Simulation summary

* ordered Hf0.5Zr0.5O2 (Pc, No. 7), Vac_O-Al_Hf associate, polar orthorhombic phase, Hf and Zr in alternate (001) planes, charge 0, spin 1/2, on the O site with 2 Hf and 2 Zr at a mean 2.19 Å, about C1 symmetry, nucleus: Zr with 6 O at 2.03 to 2.26 Å, 3.52 Å from the atom with the most spin: r²SCAN on HSE06 geometries (remark: hardly checked against measurements for such a metal; much of the isotropic part may be the PAW potential's error; the isotropic part is numerically unsure by about 3 MHz; the orbital term is left out, and may be large; the isotropic part lacks core polarization; in a test radical the isotropic part was over 25% off the all-electron value) isotropic hyperfine parameter a for zirconium-91 -55.7 MHz
* monoclinic zirconia, Vac_O-C_O associate, charge -1, spin 1/2, on the O site with 4 Zr at a mean 2.21 Å and the O site with 3 Zr at a mean 2.09 Å, about C1 symmetry, nucleus: Zr with 6 O at 2.10 to 2.30 Å and 1 C at 2.19 Å, 6.19 Å from the atom with the most spin: DD-PBE0 on HSE06 geometries (remark: hardly checked against measurements for such a metal; much of the isotropic part may be the PAW potential's error; the isotropic part is numerically unsure by about 3 MHz; the orbital term is left out, and may be large; the isotropic part lacks core polarization) isotropic hyperfine parameter a for zirconium-91 -13.7 MHz